First-principles data

AgBiSnSe3 (P3m1)
functional: HSE06 with spin-orbit coupling
computed bandgap energy: 0.00 eV

AgTe3 (Im-3m)
functional: HSEsol
computed bandgap energy: 0.00 eV
measured: AgTe3 (phase not stated): band gap 0 eV (a metal, no gap)

Ba2C2O (P-3m1, #164)
functional: HSE06
computed bandgap energy: 3.90 eV

AgVCl6 (R-3, #148)
functional: HSE06
computed bandgap energy: 1.19 eV